Simulation summary

With DFT (PBEsol), we obtain for FeBi₂AlO₆ [No. 12] a calculated density of 9.005 g/cm³, an average distance from each atom to its closest neighbor of 1.968 angstrom, an a-axis length of 5.466 angstrom, a lattice parameter b of 5.305 angstrom, a lattice constant c of 7.591 angstrom and a conventional unit-cell parameter β of 90.32 deg.